We ran LDA on r2SCAN+rVV10 geometries on a free-standing (100) slab of polar orthorhombic (Pca21) HfO₂ with 6 cation layers (polar c axis, 1×2 surface cell (51 Å²), unpassivated, 2 Lu_Hf + 1 V_O per cell, Lu in the subsurface (second) cation layer) (remark: the same calculation in r2SCAN+rVV10 missed its lab check; the doped film is only metastable with the dopants in the middle; includes a rearrangement of a face with the dopants in the middle) and found that its segregation energy of lutetium relative to the middle of the film, negative if favourable is -0.190 eV per Lu.